DFT results

gas-phase dissociation Ge(OEt) → Ge + OEt
functional: PBE0-D3(BJ)//ωB97X-D3(BJ)
remark: not checked against measurements; an atom's spin-orbit lowering may be too small; a structure keeps a stray imaginary mode
D_0: 3.53 eV

deprotonation of [Co(NH2OH)(H2O)5]²⁺ in water to give [Co(NH2OH)(OH)(H2O)4]⁺ and H⁺, ligand, in any protonation state: hydroxylamine
functional: LC-ωPBE-D3(BJ)/SMD//B3LYP-D4 with no outer waters and a literature proton hydration energy
remark: the same calculation in ωB97M-V/SMD missed its lab check; the method's mean absolute error on like measurements is 4.1 log units
acid dissociation exponent at 25 °C: 6.7